Computed values

- amorphous In-Ga-Zn oxide (In:Ga:Zn = 1:3:2), In atom (bonded to 6 O at 2.09 to 2.47 Å), defect-free, quenched sample 6: r²SCAN with semicore states (remark: such values missed their lab check, which had only other elements; a learned potential made the glass) ¹¹⁵In C_Q 282 MHz
- Si(110) with adsorbed H covering the rest of the surface, band of the scissor of SiH2 bonded to two Si (one mode per cell) at the reacting site after the step Si2H6(g) → Si2H5* + H* (at two bonded surface atoms (bare Si and bare Si)), 1.3 nm² supercell: r²SCAN+rVV10 (remark: not checked against measurements; the product may have lower forms) IR intensity per cell from the dynamic dipole normal to the surface 7.2 km/mol
- initially bare 4H-SiC(11-20), after adsorbing 18.6 Cl per nm², removal of one surface atom as SiCl3(g), 1.07 nm² cell: rev-vdW-DF2//r²SCAN+rVV10 (remark: not checked against measurements; a rebuilt layer, which a real surface needn't reach; an upper bound) removal energy at the easiest site found, with any ligands taken from the surface 0.84 eV
- a-GaZnO (Ga:Zn = 5:1), O atom (bonded to 3 Ga; 2.59 Å from the defect) at an O vacancy holding one H (charge -1; as H on metal; the missing O was bonded to 2 Ga and 1 Zn; nearest metals Ga at 1.4 Å, Ga at 1.8 Å, Zn at 2.8 Å, Ga at 3.2 Å and Ga at 3.3 Å): HSE06 on r²SCAN geometries (remark: such values missed their lab check; a learned potential made the glass; metals trap two of the electrons; the sign means little, as η is near 1) C_Q(¹⁷O) 5.18 MHz
- gas-phase dissociation VCp(OH) → VCp + OH: ωB97M-V//ωB97X-D3(BJ) (remark: not checked against measurements) bond dissociation energy at 0 K 5.47 eV
- loss of one F atom from adsorbed IrF₆ to the Ir(211) surface, leaving IrF₅* and F*, at a NH precoverage of 7.3 per nm², 1.09 nm² surface supercell: harmonic transition-state theory on r²SCAN+rVV10//rev-vdW-DF2 (remark: the same calculation in rev-vdW-DF2 missed its lab check on clean surfaces' barriers; includes a transfer of charge that depends on the cell, and is probably overstated; the layer rearranges into a higher form than its reference, and a lower one may exist; may be too fast, as any rise to the separated fragments isn't counted) log10 k_f(200 °C) in s⁻¹ 7.6, log10 k_f(300 °C) in s⁻¹ 8.4, log10 k_f(400 °C) in s⁻¹ 8.9
- Al4 As1 Sb3 in P-43m, no. 215, substitutional Bi on the Al site, alloy with ordered site occupancies: r²SCAN+rVV10 with HSE06 band edges (remark: spin-orbit coupling matters here, and is left out; a charge may not be stable) (2+/+) level relative to the valence band maximum 0.15 eV, (2+/+) level's depth below the conduction band minimum 1.28 eV
- wurtzite Al₀.₆₇Sc₀.₃₃N(0001) capacitor with short-circuited Mo(110) electrodes, 8 cation planes thick, ordered alloy with zigzag chains of the rarer cation, bcc Mo strained to fit the film, single domain, with Y in place of all the outermost cations at its top interface, polarized toward the top interface: r²SCAN+rVV10 (remark: the same calculation in HSE06 missed its lab check; an interface reacted) electron barrier height for polarization directed away from the interface 1.04 eV, electron injection barrier at the electrode to which the polarization points 1.77 eV, hole barrier height for polarization directed away from the interface 2.33 eV, depth of the valence-band maximum below the electrode Fermi level (P toward the interface) 1.60 eV
- gas-phase ligand exchange Mo(CH2CHCH2)Cp(CO)2 + SiH3N(CH3)2 → Mo(N(CH3)2)Cp(CO)2 + SiH3CH2CHCH2: PW6B95-D3(BJ)//ωB97X-D3(BJ) (remark: not checked against measurements; a lower saddle may exist) singlet TS enthalpy relative to isolated reactants (T = 298 K) 180.8 kJ mol⁻¹
- clean β-Ga₂O₃(010) surface, Cl atom (bonded to 2 Ga of the surface) of reacted MoO2Cl2 (split into ClMoO2 (on Ga and O) and Cl (on Ga)), adsorbed at an areal density of 0.73/nm²: PBEsol ΔSCF on r²SCAN+rVV10 geometries (remark: not checked against measurements; the surface is metastable, as it has a lower form; other products may be lower) Cl 2p3/2 core-electron binding energy shift (ΔCEBE) relative to Cl bound to Mo in an isolated MoO₂Cl₂ molecule -1.28 eV
- aqueous [Hg(C5H7O2)(OH)(H2O)], T-shaped, singlet, ligand bound by 1 C; ligand, in any protonation state: acetylacetonate: B3LYP-D4/C-PCM with 12 explicit outer waters d_av(Hg–C_ligand) 2.150 Å, Hg–O(H) bond length (avg.) 2.056 Å, ⟨r(Hg–OH2)⟩ 2.772 Å, number of hydrogen bonds donated to outer-sphere water molecules 3, hydrogen-bond number N_HB (donor: outer waters, acceptor: solute) 5
- a-GaZnO (Ga:Zn = 2:1), O atom (neighbours Ga at 1.84 Å (which has 4 O), Ga at 1.87 Å (4 O), Ga at 2.05 Å (5 O), Zn at 2.37 Å (6 O)), quenched structure 3, no defects, broadening of 1 eV, energy axis shifted so the ZnO peak matches experiment: r²SCAN with half a core hole (remark: such values missed their lab check; a learned potential made the glass) oxygen K-edge photoabsorption onset (defined by σ reaching 0.25 Mb) 533.16 eV, intensity-weighted mean energy of the O K-edge absorption (528–548 eV) 539.24 eV, O K-edge XANES peak energy (peak 1 of 2) 536.5 eV, energy of the 2nd of 2 peaks in the O K-edge XANES 540.1 eV
- Si–H bond-breaking reaction of silicon with HF in aqueous media (cluster model: Si(SiH₃)₃–H), 1 M etchant, 4 more waters treated explicitly, associative channel: LC-ωPBE-D3(BJ)/SMD//B3LYP-D4 (remark: this method missed its lab check) overall free-energy barrier ΔG‡ (25 °C, largest climb from the reactants or any earlier minimum) 96.9 kJ mol⁻¹, log10 of the pseudo-first-order Eyring rate constant per bond in s⁻¹ at 25 °C and 1 mol/L etchant -4.2
- CaMgSi₂O₆ in non-crystalline form, one H2 molecule, at rest in the lowest-energy site of one cell, centered 2.4 Å from the nearest atom of the pristine glass, shortest contact H–O 2.18 Å: r²SCAN+rVV10 (remark: a learned potential made the glass) net charge of the molecule from Bader analysis -0.01 e, molecular bond length d 0.750 Å, maximum atomic displacement of the glass 0.20 Å, strain energy of the glass network 0.05 eV
- Zn grain-boundary diffusion in the Σ = 11 (113)[11̄0] symmetric tilt GB of FCC Cu: DFT (PBEsol) (remark: the same calculation in r2SCAN missed its lab check) total activation energy for diffusion along [11̄0] 1.37 eV, total activation energy for diffusion along [332̄] 1.87 eV, activation energy in the easiest direction minus the bulk value -0.64 eV, Q_gb − Q_v + E_seg (minimum over directions, E_seg < 0 for segregation) -0.72 eV
- cyclo[C(CH₂CH₃)(SiI₃)CHCHCHCH]* → EtCp* + SiI₃* on Co/Si-terminated CoSi₂(110): optB88-vdW//rev-vdW-DF2 (remark: the same calculation in rev-vdW-DF2 missed its lab check) activation energy (E_a) relative to the adsorbed reactant state 0.55 eV, TS energy vs. gas-phase reactant -0.78 eV
- alpha-aluminum oxide, Hf atom occupying an Al lattice site next to a F atom occupying an O lattice site (Hf_Al–F_O), charge -1, spin 1/2, about C1 symmetry, nucleus: Al with 5 O at 1.89 to 2.05 Å, 3.05 Å from the atom with the most spin: r²SCAN on HSE06 geometries ²⁷Al C_Q -9.74 MHz, net spin within the atom's Voronoi cell -0.015 electrons
- single indium adatom supported on monolayer ZrS₂ in the 1T phase: HSE06//r²SCAN+rVV10 (remark: the same calculation in r2SCAN+rVV10 missed its lab check on barriers; the program warned about an electronic state; may depend on the cell and k-mesh) adatom migration barrier for hopping in the most favorable direction 0.098 eV
- rutile SnO2 in P42/mnm, N on O's site, net spin 2 μB at charge +3 and 1 μB at charge +2: DFT (r2SCAN) (remark: it has rearranged away from the named sites; one charge is never the lowest (negative U); one charge would lose its carrier to a band; this method missed its lab check) (3+/2+) level relative to the valence band maximum -0.13 eV, (3+/2+) level's depth below the conduction band minimum 1.90 eV
- Hf(cyclo[CCHCHCHCH])Cp adsorbed on Hf/N-terminated HfN(100): rev-vdW-DF2 total net Bader charge summed over the adsorbate atoms -0.68 e, change in work function due to adsorption of one adsorbate per 1.54 nm² 0.40 eV, harmonic ν_max of the adsorbate 3152 cm-1
- Ge-doped (112̄4)[11̄00] symmetric tilt GB in hcp Ru, solute on the most highly compressed Ru site, 0.65 nm² of boundary per solute atom: DFT (r2SCAN) (remark: this method missed its lab check) E_seg relative to a substitutional site in bulk Ru (negative if bound) -0.17 eV
- additional indium atom in the amorphous Al₂O₃ matrix, q = +1 e, averaged over the simulation cells: HSE06 on r²SCAN geometries (remark: not checked against measurements; a learned potential made the glass; a lower path may be missing) migration barrier over 10 Å from the lowest-energy site 3.65 eV
- first intermediate of Al–As bond scission in Al(OH)₂(H₂O)-AsH₂ (AlAs cluster model) by HF in water, 3 further explicit waters, etchant at 1 mol/L, a path on which the metal first binds the new group; at this point: with the bond whole and a new group other than water on the metal: ωB97M-V/SMD//B3LYP-D4 Wiberg bond order (WBO) of the aluminum–arsenic bond to the leaving group 0.86, q_IAO(central Al) 1.35 e, IAO charge on the leaving As -0.29 e, Wiberg bond index of the newly formed Al–F bond 0.55
- product adduct in the gas-phase ligand-exchange reaction of InHF₂ with AlH₃ to give InH₂F and AlH₂F, total electron spin 0: PW6B95-D3(BJ)//ωB97X-D3(BJ) (remark: not checked against measurements) enthalpy relative to the separated reactants at 298 K -339.7 kJ mol⁻¹
- bare (111) surface of cubic bixbyite In₂O₃, F atom (bonded to 2 In of the surface) of reacted SiF4 (split into F3Si (on O) and F (on In)), adsorbed at an areal density of 0.56/nm²: r²SCAN ΔSCF on r²SCAN+rVV10 geometries (remark: its lab check passed, but had no case like this; other products may be lower) F 1s core ionization energy (relative to the vacuum level of the surface with no adsorbate, calibrated using one experimental peak) 688.69 eV
- sphalerite (zinc sulphide), Mo atom occupying a Zn lattice site (Mo_Zn): DFT (r2SCAN) shortest Mo–S bond length, q = +2 2.33 Å, off-center distance of the Mo dopant, charge state +2 0.05 Å, shortest Mo–S bond length, q = -2 2.44 Å, off-center distance of the Mo dopant, charge state -2 0.41 Å
- amorphous Ga-Zn oxide (Ga:Zn = 1:1), Ga atom (bonded to 4 O; 3.53 Å from the defect) at an O vacancy holding one H (charge +1; as H on metal; the missing O was bonded to 2 Ga and 1 Zn; nearest metals Ga at 1.8 Å, Zn at 2.0 Å, Ga at 3.1 Å, Ga at 3.5 Å and Zn at 3.6 Å): LAK on r²SCAN geometries (remark: such values missed their lab check; a learned potential made the glass; the sign means little, as η is near 1) gallium-71 quadrupolar coupling C_Q -7.9 MHz
- am-InGaZnO₄, In atom (with a share of the trapped electrons; neighbours O at 2.12, 2.13, 2.21 and 2.27 Å; nearest metal In at 2.83 Å; 1.78 Å from the defect) at an O vacancy with one H 3.5 Å away (charge -1; as H on metal; the missing O was bonded to 3 In and 1 Ga; the metals nearest to the vacant site are In at 1.6 Å, In at 1.8 Å, In at 2.2 Å, Zn at 3.5 Å and Ga at 3.6 Å): HSE06 on r²SCAN geometries (remark: such values missed their lab check, which had only other elements; a learned potential made the glass; metals trap two of the electrons, and in HSE06 such forms are almost never as stable as charge +1) ¹¹⁵In C_Q -139 MHz, quadrupolar asymmetry parameter η_Q 0.72
- a-InZnO (In:Zn = 5:1), In atom (bonded to 6 O at 2.09 to 2.33 Å), pristine, quenched model 3: r²SCAN with semicore states (remark: such values missed their lab check, which had only other elements; a learned potential made the glass) ¹¹⁵In C_Q -257 MHz
- an As vacancy near the interface of Al2O3 on Ga-terminated GaAs(001), 1.7 Å into the GaAs from interface 1, the upper cation-terminated (001) face of GaAs against Al2O3: DFT (r2SCAN) (remark: one site in one model; one charge is only metastable; the defect moves or rebonds away from this site; includes a wider rearrangement of the stack; a lower state of another sort isn't counted; the same calculation in HSE06 missed its lab check) ε(+2/+1) − E_VBM, GaAs -0.22 eV
- ceria (cerium dioxide), Ni at an interstitial site (Niᵢ), chemical potentials referenced to the elemental phases: rev-vdW-DF2 with HSE06 band edges (remark: a lower state may be missing; not checked against measurements) defect formation enthalpy with the Fermi energy at midgap 1.81 eV, lowest-formation-energy charge state at midgap 1 e
- β-Si₃N₄(0001) with 6.0 NH₂/nm² and 6.0 NH/nm², band of the rock of NH2 bonded to Si (2 modes per cell) at the reacting site before the step N-HfCl(NH2)2* + NH3 → N-Hf(NH2)3* + HCl (earlier: HfCl4 binds at N-H and loses Cl as HCl, then NH3 replaces the grafted group's Cl with NH2, releasing HCl (twice)), 1.5 nm² supercell: DFT (PBEsol) (remark: not checked against measurements) IR intensity per cell from the dynamic dipole normal to the surface 4.2 km/mol